According to MS-PBEl, the (100) surface of ScTiN (scandium titanium nitride) [Pnma] (8.0 Å film) (remark: doubtful: it includes the strain energy of another functional's geometry) has a surface formation energy of 1.69 J/m2.
According to PET-OMat-S (machine-learned potential), the (010) surface of Y3C (yttrium carbide) [Immm] (7.4 Å film) has a surface formation energy of 0.62 J/m2.
At the LDA level, the (110) surface of intermetallic NiZnAl4 [I4_1/amd] (6.1 Å film) (remark: doubtful: it includes the strain energy of another functional's geometry) shows a surface formation energy of 1.51 J/m2.
According to LDA, the (100) surface of KCO2H [Cmcm] (11.7 Å film) has a surface formation energy of 0.51 J/m2.
At the r2SCAN level, the (100) surface of Zr2AuGe2 (zirconium gold germanide) [P4/mbm] (3.4 Å film) shows a surface formation energy of 1.42 J/m2.
At the PBEsol level, the (100) surface of PbSn4Se5 (lead tin selenide) [C2/m] (18.3 Å film) (remark: doubtful: the cells may differ in a second way, such as a distortion that only some of them made, so their differences needn't come from the stated change) shows a surface formation energy of 0.39 J/m2.
According to r2SCAN, the (010) surface of Mg3HfTi2N6 (magnesium hafnium titanium nitride) [C2/m] (4.6 Å film) has a surface formation energy of 3.05 J/m2.
At the BEEF-vdW level, the (11-20) surface of CaAuAs (calcium gold arsenide) [P-6m2] (6.5 Å film) (remark: doubtful: it includes the strain energy of another functional's geometry) shows a surface formation energy of 0.68 J/m2.
At the BEEF-vdW level, the (11-20) surface of C1 Hf2 Sb1 [P6_3/mmc] (8.4 Å film) (remark: doubtful: it includes the strain energy of another functional's geometry) shows a surface formation energy of 1.78 J/m2.
At the MACE-MPA-0 (machine-learned potential) level, the (001) surface of MgIrGe [P4/nmm] (12.3 Å film) shows a surface formation energy of 0.78 J/m2.
At the MACE-MPA-0 (machine-learned potential) level, the (11-20) surface of Au1 C2 Cr4 Ge1 [P-6m2] (5.8 Å film) shows a surface formation energy of 1.91 J/m2.
At the r2SCAN level, the (11-20) surface of W2RuNi2Si4 (tungsten ruthenium nickel silicide) [P3m1] (3.9 Å film) shows a surface formation energy of 1.90 J/m2.
At the PBEsol level, the (010) surface of In2Al3As5 [Cm] (4.1 Å film) shows a surface formation energy of 0.57 J/m2.
At the HSE06 level, the (100) surface of intermetallic W5Mo4 [C2/m] (18.9 Å film) (remark: doubtful: it includes the strain energy of another functional's geometry) shows a surface formation energy of 4.38 J/m2.
At the PBEsol level, the (11-20) surface of intermetallic SrMgPd2 [R-3m] (13.5 Å film) shows a surface formation energy of 0.97 J/m2.
According to HSE06, the (100) surface of intermetallic CaRh2Al2 [P4/mbm] (3.7 Å film) (remark: doubtful: it includes the strain energy of another functional's geometry) has a surface formation energy of 1.91 J/m2.
At the r2SCAN+rVV10 level, the (10-11) surface of intermetallic Fe4Ni [R-3m] (8.4 Å film) (remark: doubtful: it includes the strain energy of another functional's geometry) shows a surface formation energy of 2.71 J/m2.
At the PBEsol level, the (110) surface of intermetallic Hf5Zn3 [P4/mmm] (11.3 Å film) shows a surface formation energy of 2.01 J/m2.
According to MS-PBEl, the (100) surface of Ba2AgO4 (barium silver oxide) [I4/mmm] (10.3 Å film) (remark: doubtful: it includes the strain energy of another functional's geometry) has a surface formation energy of 0.70 J/m2.
At the LDA level, the (010) surface of Mn2B [Fddd] (5.3 Å film) (remark: doubtful: it includes the strain energy of another functional's geometry) shows a surface formation energy of 4.73 J/m2.
According to vdW-DF-cx, the (100) surface of Ba2MnO4 (barium manganese oxide) [I4/mmm] (9.8 Å film) (remark: not the ground state; doubtful: it includes the strain energy of another functional's geometry) has a surface formation energy of 1.23 J/m2.
According to LDA, the (010) surface of Cd1 S3 Se1 Zn3 [Cm] (3.9 Å film) (remark: doubtful: it includes the strain energy of another functional's geometry) has a surface formation energy of 0.52 J/m2.
According to r2SCAN+D4, the (100) surface of CsNaTe (cesium sodium telluride) [P4/nmm] (7.9 Å film) (remark: doubtful: it includes the strain energy of another functional's geometry) has a surface formation energy of 0.34 J/m2.
At the HISS level, the (11-20) surface of Hg3ZnTe4 [R3m] (9.1 Å film) (remark: doubtful: it includes the strain energy of another functional's geometry) shows a surface formation energy of 0.18 J/m2.